First-principles data

Experiment gives K2PtCl4 (P4/mmm) a refractive index of 1.557 (at 589 nm, along c). At the DFT-HSE06 level, K2PtCl4 [P4/mmm] shows an electronic contribution to the dielectric constant of 2.67, a n of 1.63, a birefringence Δn of 0.120, a sub-bandgap reflectance of 0.058 and a high-frequency polarizability α∞ of 16.7 Å³ per formula unit.
At the DFT-HSE06 level, Cd2P3Cl [C2/c] shows an electronic contribution to the dielectric constant of 7.11, a n of 2.67, a birefringence Δn of 0.226, a sub-bandgap reflectance of 0.207 and a high-frequency polarizability α∞ of 21.7 Å³ per formula unit.
According to DFT-HSE06, Rb3P6N11 [#213] has an electronic contribution to the dielectric constant of 3.24, a n of 1.80, a birefringence Δn of 0.000, a sub-bandgap reflectance of 0.082 and a high-frequency polarizability α∞ of 29.8 Å³ per formula unit.
At the r2SCAN+U and HSE06 level, NaMnVO4 (sodium manganese vanadium oxide) [#62] shows an electronic contribution to the dielectric constant of 3.79, an ionic dielectric constant of 12.1, a n of 1.95, a birefringence Δn of 0.075, a sub-bandgap reflectance of 0.103 and a high-frequency polarizability α∞ of 9.96 Å³ per formula unit.
According to r2SCAN and r2SCAN+rVV10, CdSiSb2 [I-42d] has an electronic contribution to the dielectric constant of 14.6, an ionic dielectric constant of 1.40, a n of 3.82, a birefringence Δn of 0.048, a sub-bandgap reflectance of 0.342 and a high-frequency polarizability α∞ of 23.4 Å³ per formula unit.
At the DFT-r2SCAN level, Ge-fresnoite (barium titanium germanate) [#100] shows an electronic contribution to the dielectric constant of 3.28, an ionic dielectric constant of 18.0, a n of 1.81, a birefringence Δn of 0.034, a sub-bandgap reflectance of 0.083 and a high-frequency polarizability α∞ of 21.2 Å³ per formula unit.
At the DFT-r2SCAN level, Bi2SiO5 [C2/c] shows an electronic contribution to the dielectric constant of 4.58, an ionic dielectric constant of 31.6, a n of 2.14, a birefringence Δn of 0.099, a sub-bandgap reflectance of 0.132 and a high-frequency polarizability α∞ of 15.3 Å³ per formula unit.
At the DFT-HSE06 level, BiCr(PO4)2 [#164] shows an electronic contribution to the dielectric constant of 3.66, a n of 1.91, a birefringence Δn of 0.004, a sub-bandgap reflectance of 0.098 and a high-frequency polarizability α∞ of 16.6 Å³ per formula unit.
According to DFT-HSE06, SiPN3 [Cc] has an electronic contribution to the dielectric constant of 3.84, a n of 1.96, a birefringence Δn of 0.116, a sub-bandgap reflectance of 0.105 and a high-frequency polarizability α∞ of 6.51 Å³ per formula unit.
According to DFT-HSE06, Cs3Mo2O6F3 [#194] has an electronic contribution to the dielectric constant of 2.63, a n of 1.62, a birefringence Δn of 0.080, a sub-bandgap reflectance of 0.056 and a high-frequency polarizability α∞ of 22.9 Å³ per formula unit.
As measured, GeSe (Pnma) has a refractive index of 4.25 (at 589 nm). At the DFT-HSE06 level, germanium(II) selenide (GeSe) [#59] shows an electronic contribution to the dielectric constant of 21.9, a n of 4.68, a birefringence Δn of 1.682, a sub-bandgap reflectance of 0.419 and a high-frequency polarizability α∞ of 9.91 Å³ per formula unit.
According to DFT-HSE06, MgCd3Se4 (magnesium cadmium selenide) [#215] has an electronic contribution to the dielectric constant of 5.51, a n of 2.35, a birefringence Δn of 0.000, a sub-bandgap reflectance of 0.162 and a high-frequency polarizability α∞ of 31.9 Å³ per formula unit.
At the r2SCAN+U and HSE06 level, CaScMo2O8 (calcium scandium molybdenum oxide) [#82] shows an electronic contribution to the dielectric constant of 4.61, an ionic dielectric constant of 14.9, a n of 2.15, a birefringence Δn of 0.047, a sub-bandgap reflectance of 0.133 and a high-frequency polarizability α∞ of 18.5 Å³ per formula unit.
According to DFT-r2SCAN, α-lanthanum disulphide has an electronic contribution to the dielectric constant of 7.59, an ionic dielectric constant of 11.4, a n of 2.75, a birefringence Δn of 0.284, a sub-bandgap reflectance of 0.218 and a high-frequency polarizability α∞ of 11.5 Å³ per formula unit.
At the r2SCAN and PBEsol+U level, Tb3OsO7 (terbium osmium oxide) [#63] (remark: has imaginary modes) shows an electronic contribution to the dielectric constant of 5.93, a n of 2.43, a birefringence Δn of 0.172, a sub-bandgap reflectance of 0.175, a high-frequency polarizability α∞ of 21.1 Å³ per formula unit and a highest polar longitudinal optical phonon frequency of 769 cm⁻¹.
At the DFT-r2SCAN level, AgCd2AlS4 (silver cadmium aluminum sulfide) [#121] shows an electronic contribution to the dielectric constant of 5.34, an ionic dielectric constant of 3.18, a n of 2.31, a birefringence Δn of 0.038, a sub-bandgap reflectance of 0.157 and a high-frequency polarizability α∞ of 26.3 Å³ per formula unit.
At the DFT-HSE06 level, BaYInO4 (barium yttrium indium oxide) [#14] shows an electronic contribution to the dielectric constant of 3.87, a n of 1.97, a birefringence Δn of 0.021, a sub-bandgap reflectance of 0.106 and a high-frequency polarizability α∞ of 12.5 Å³ per formula unit.
At the DFT-HSE06 level, Rb2NiO2 (rubidium nickel oxide) [#139] shows an electronic contribution to the dielectric constant of 2.80, a n of 1.67, a birefringence Δn of 0.173, a sub-bandgap reflectance of 0.063 and a high-frequency polarizability α∞ of 10.1 Å³ per formula unit.
According to DFT-HSE06, C10H16CoO10 [#2] has an electronic contribution to the dielectric constant of 2.62, a n of 1.62, a birefringence Δn of 0.256, a sub-bandgap reflectance of 0.056 and a high-frequency polarizability α∞ of 26.1 Å³ per formula unit.
At the DFT-HSE06 level, Zn2InPN4 [#31] shows an electronic contribution to the dielectric constant of 5.08, a n of 2.25, a birefringence Δn of 0.068, a sub-bandgap reflectance of 0.149 and a high-frequency polarizability α∞ of 12.7 Å³ per formula unit.
At the DFT-HSE06 level, MnAlSi [I4mm] shows an electronic contribution to the dielectric constant of 16.7, a n of 4.09, a birefringence Δn of 0.067, a sub-bandgap reflectance of 0.369 and a high-frequency polarizability α∞ of 7.14 Å³ per formula unit.
According to DFT-r2SCAN, La2ThS5 (lanthanum thorium sulfide) [#62] has an electronic contribution to the dielectric constant of 7.12, an ionic dielectric constant of 12.8, a n of 2.67, a birefringence Δn of 0.029, a sub-bandgap reflectance of 0.207 and a high-frequency polarizability α∞ of 31.3 Å³ per formula unit.
At the DFT-HSE06 level, CuMgO2 (copper magnesium oxide) [#11] shows an electronic contribution to the dielectric constant of 4.03, a n of 2.01, a birefringence Δn of 0.308, a sub-bandgap reflectance of 0.112 and a high-frequency polarizability α∞ of 4.75 Å³ per formula unit.
At the DFT-r2SCAN level, Cs2NaErF6 [Fm-3m] shows an electronic contribution to the dielectric constant of 2.23, an ionic dielectric constant of 5.17, a n of 1.49, a birefringence Δn of 0.000, a sub-bandgap reflectance of 0.039 and a high-frequency polarizability α∞ of 12.6 Å³ per formula unit.
According to DFT-r2SCAN, AgGa5S8 (silver gallium sulfide) [#111] has an electronic contribution to the dielectric constant of 5.63, an ionic dielectric constant of 3.19, a n of 2.37, a birefringence Δn of 0.003, a sub-bandgap reflectance of 0.166 and a high-frequency polarizability α∞ of 44.3 Å³ per formula unit.
According to DFT-HSE06, antifluorite dipotassium selenide has an electronic contribution to the dielectric constant of 3.02, a n of 1.74, a birefringence Δn of 0.000, a sub-bandgap reflectance of 0.073 and a high-frequency polarizability α∞ of 10.7 Å³ per formula unit.
In experiments on ZnS (sphalerite, F-43m), the electronic permittivity is 5.2. In experiments on ZnS (wurtzite, P63mc), the size of the birefringence is 0.02. In experiments on ZnS (β, F-43m), the refractive index is 2.36 (single crystal, at 600 nm). At the DFT-HSE06 level, 8H-zinc monosulfide shows an electronic contribution to the dielectric constant of 5.13, a n of 2.27, a birefringence Δn of 0.006, a sub-bandgap reflectance of 0.150 and a high-frequency polarizability α∞ of 5.42 Å³ per formula unit.
At the DFT-HSE06 level, Mn3TeO8 [#1] shows an electronic contribution to the dielectric constant of 5.85, a n of 2.42, a birefringence Δn of 0.356, a sub-bandgap reflectance of 0.172 and a high-frequency polarizability α∞ of 18.3 Å³ per formula unit.
At the DFT-r2SCAN level, BaCaF4 (barium calcium fluoride) [#123] shows an electronic contribution to the dielectric constant of 2.26, an ionic dielectric constant of 6.44, a n of 1.50, a birefringence Δn of 0.009, a sub-bandgap reflectance of 0.040 and a high-frequency polarizability α∞ of 6.98 Å³ per formula unit.
At the DFT-r2SCAN level, Al(SeO4)F [C2/c] shows an electronic contribution to the dielectric constant of 2.64, an ionic dielectric constant of 3.51, a n of 1.62, a birefringence Δn of 0.056, a sub-bandgap reflectance of 0.057 and a high-frequency polarizability α∞ of 7.08 Å³ per formula unit.
At the DFT-HSE06 level, LaBiO4 (lanthanum bismuth oxide) [#88] shows an electronic contribution to the dielectric constant of 4.55, a n of 2.13, a birefringence Δn of 0.043, a sub-bandgap reflectance of 0.131 and a high-frequency polarizability α∞ of 11.6 Å³ per formula unit.
At the DFT-r2SCAN level, potassium metatitanate (K2TiO3) [#63] shows an electronic contribution to the dielectric constant of 3.12, an ionic dielectric constant of 9.65, a n of 1.77, a birefringence Δn of 0.187, a sub-bandgap reflectance of 0.077 and a high-frequency polarizability α∞ of 9.39 Å³ per formula unit.